Simulation summary

Au4 In2 La5 Y1 (I4mm, tetragonal) | PET-OMat-S (machine-learned potential) | volume: 28 Å³/atom